Compound  Case  Method  Remark  Result
gaseous GeF(dmamp)  name: (1-dimethylamino-2-methyl-2-propoxo)fluorogermanium  B2GP-PLYP-D3(BJ)//ωB97X-D3(BJ)  not checked against measurements  vertical ionization energy 8.70 eV; adiabatic ionization energy 8.02 eV
gaseous NiHI  name: hydridoiodonickel  B2GP-PLYP-D3(BJ)//ωB97X-D3(BJ)  not checked against measurements  vertical ionization energy 9.45 eV; adiabatic ionization energy (the cation is rearranged) 7.54 eV; adiabatic electron affinity 3.19 eV
gaseous B(SiH3)3  name: tris(silyl)borane  CCSD(T)//ωB97X-D3(BJ)  not checked against measurements  vertical ionization energy 9.99 eV; adiabatic ionization energy (the cation is rearranged) 8.78 eV; vertical electron affinity 1.56 eV; adiabatic electron affinity 1.94 eV; anion vertical detachment energy 2.28 eV
gaseous Se(OH)2  name: dihydroxoselenium  ωB97M-V//ωB97X-D3(BJ)  not checked against measurements  vertical ionization energy 9.18 eV; adiabatic ionization energy 8.75 eV; adiabatic electron affinity 0.64 eV
gaseous TeH(NMe2)  name: (dimethylamido)hydridotellurium  ωB97M-V//ωB97X-D3(BJ)  not checked against measurements  vertical ionization energy 8.37 eV; adiabatic ionization energy 7.53 eV; adiabatic electron affinity (the anion is in loosely held pieces) 0.67 eV; anion vertical detachment energy (the anion is in loosely held pieces) 2.29 eV
gaseous CoCp(OH2)  name: aqua(cyclopentadienyl)cobalt  B2GP-PLYP-D3(BJ)//ωB97X-D3(BJ)  not checked against measurements  vertical ionization energy 6.37 eV; adiabatic ionization energy 6.22 eV; vertical electron affinity 0.18 eV
gaseous SnF3(OH)  name: trifluoro(hydroxo)tin  PBE0-D3(BJ)//ωB97X-D3(BJ)  not checked against measurements  vertical ionization energy 13.01 eV; adiabatic ionization energy 11.98 eV; vertical electron affinity 1.17 eV; adiabatic electron affinity 2.11 eV; anion vertical detachment energy 3.71 eV
gaseous In(SiH3)  name: (silyl)indium  B2GP-PLYP-D3(BJ)//ωB97X-D3(BJ)  not checked against measurements  vertical ionization energy 7.39 eV; adiabatic ionization energy 7.08 eV; vertical electron affinity 0.60 eV; adiabatic electron affinity 0.67 eV; anion vertical detachment energy 0.70 eV